Calculated properties

[dielectric-dependent PBE0] amorphous Zn0.9Hf0.1O1.1 on GaN (remark: a learned potential made the glass): theoretical gate dielectric bandgap = 3.379 eV
[r2SCAN with HSE06 band edges] ZrIr2/3C-SiC(001) (remark: this method failed its lab check): Ec − EF at the interface = 0.85 eV, EF − Ev at the interface = 1.37 eV
[r2SCAN+rVV10] Sn(100) deposited on LaScO3(010): equilibrium interfacial distance d0 = 2.13 Å
[HSE06 with spin–orbit coupling] Al0.875Ga0.125P/GaAs0.5P0.5 heterojunction on a (001) GaP substrate: band offset CBM(GaAs0.5P0.5) − CBM(Al0.875Ga0.125P) = 0.524 eV, band offset VBM(Al0.875Ga0.125P) − VBM(GaAs0.5P0.5) = -0.911 eV, theoretical bandgap of Al0.875Ga0.125P = 2.203 eV, theoretical bandgap of GaAs0.5P0.5 = 1.816 eV
[r2SCAN+rVV10] chalcopyrite MgGeAs2(110)/tetragonal AgGaSe2(110) stack, coincidence cell 3: reversible work per unit area to separate the interface into two free surfaces = 0.70 J/m2, d_min across the interface = 2.39 Å, interface dipole = -0.23 eV
[r2SCAN with HSE06 band edges] Ag3Sb/c-BN(001) (remark: this method failed its lab check): Ec − EF at the interface = 3.33 eV, EF − Ev at the interface = 2.45 eV
[r2SCAN+rVV10] monolayer MoSe2 on As(0001): work per unit area to rigidly separate the interface = 0.261 J/m2, monolayer–substrate separation = 3.58 Å, WF of the contact = 4.377 eV, E_vac(with sheet) − E_vac(without sheet) = -0.012 eV
[r2SCAN meta-GGA] Zr2Ni/3C-SiC(001): interfacial energy γ = 1.08 J/m2
[r2SCAN meta-GGA] a-Al2O3 with a largely disordered Sc3Ni overlayer, with 7 O/nm² at the interface (remark: a learned potential made the glass; this method failed its lab check): effective work function = 2.944 eV
[r2SCAN+rVV10 with HSE06 band edges] orthorhombic YSi(001)/tetragonal KAgO(110) Schottky contact (remark: this method failed a lab check: a barrier's change between two metals on one substrate): Ec − EF at the interface = 0.23 eV, EF − Ev at the interface = 2.73 eV
[r2SCAN+rVV10 with HSE06 band edges] cubic Sc3InN(100)/L-Mg2NF(001) Schottky contact (remark: this method failed a lab check: a barrier's change between two metals on one substrate): Ec − EF at the interface = 0.77 eV, EF − Ev at the interface = 2.90 eV
[r2SCAN+rVV10] Cu(001) on LaScO3(100) (orthorhombic perovskite structure): equilibrium interfacial distance d0 = 1.76 Å
[r2SCAN meta-GGA] Se in place of As at the interface of Pd(001) on GaAs(001), 0.78×10¹⁴ per cm² (remark: the reference site may not be converged; an idealized interface; this method failed its lab check on Si and Ge): dopant energy at the interface relative to that in bulk GaAs = -0.85 eV
[r2SCAN+rVV10] orthorhombic SrZrO3(001)/orthorhombic Rh2S3(001) stack: work per unit area to separate the interface into two free surfaces = 1.57 J/m2, minimum atom–atom distance between film and substrate = 2.08 Å, interface dipole = -1.71 eV
[r2SCAN+rVV10 with HSE06 band edges] Pnma Ca2Sn(100) on Cmcm MgTi2O5(110): band offset VBM(Ca2Sn) − VBM(MgTi2O5) = 3.85 eV, band offset CBM(Ca2Sn) − CBM(MgTi2O5) = -0.22 eV
[r2SCAN+rVV10] Be(0001) on K-ended KMgF3(001) (cubic perovskite structure) (remark: this method failed a lab check: a work of adhesion's change between two substrates): reversible work per unit area to separate the interface into two free surfaces = 0.24 J/m2, W_adh (upper limit 2 × metal surface energy) = 0.24 J/m2, contact angle θ = 152 deg